DFT results

Calculations on Sc2In2AlN5 (R3m) (+2.4% biaxial strain in the (0001) plane) with DFT (PBE) yield a computed band gap E_g of 1.01 eV.
With DFT (r2SCAN), we obtain for In7P5As2 (C2) (C2 ordering, 43% unlike pairs) a density of 4.964 g/cm³, a mean NN distance of 2.569 Å, a lattice parameter a of 13.33 Å, a cell length b of 5.962 Å, a lattice parameter c of 9.429 Å and a conventional-cell β of 98.14 °.
Calculations on rock-salt HfN (+1.5% isotropic strain within the (001) plane) with DFT (PBE) yield a D(E) averaged from about 0.2 eV below to about 0.2 eV above E_F of 0.319 states/eV per atom, an average band velocity magnitude at E_F of 10.38 10⁵ m/s, an energy relative to the unstrained structure of 9.937 meV atom⁻¹ and an average in-plane stress (σ_xx + σ_yy)/2 (tensile > 0) of 8.821 GPa.
Calculations on HfLi8O6 (R-3) (-1.2% isotropic strain within the (11-20) plane) with PET-OMAD-S+D3(BJ) (machine-learned potential) yield an energy relative to the unstrained structure of 1.641 meV atom⁻¹ and an average in-plane stress (σ_xx + σ_yy)/2 (tensile > 0) of -2.645 GPa.
With PBE+D3(BJ), we obtain for ordered InTe0.5Se0.5 (R3m) a lattice parameter a of 4.174 Å, a lattice parameter c of 25.37 Å, a density of 5.678 g/cm³ and a mean NN distance of 2.747 Å.
Calculations on Mg2ZnCdO4 (P-4m2) with HSE06@PBE yield a computed direct gap E_g,dir of 2.981 eV.
Calculations on SnZr4Hf3 (Pmm2) (uniaxial strain ∥ [001]: +3%) with MACE-MPA-0 (machine-learned potential) yield an energy relative to the unstrained structure of 5.190 meV atom⁻¹ and a uniaxial tensile stress (negative in compression) of 2.479 GPa.
Calculations on villiaumite (NaF) (+1% isotropic strain within the (001) plane) with HSE06@PBE yield a computed band gap E_g of 8.63 eV. In experiments on unstrained NaF (NaCl structure, Fm-3m), the band gap is 11.6 eV.
With DFT (PBEsol), we obtain for Al2GaSc3N6 (Cm) a CBM effective mass of 1.05 m0.
Calculations on Sr3ZnO4 (Pm-3m) with rigid-ion Morse (force field) yield a lowest zone-center optical phonon frequency (negative if imaginary) of -238.0 cm-1.
With GW (G0W0@PBE), we obtain for Mg2PBr (R3m) a computed band gap E_g of 1.37 eV.
With DFT (r2SCAN), we obtain for Hg6S2Se3Te (P3m1) a volume per atom of 29.4 Å^3/atom.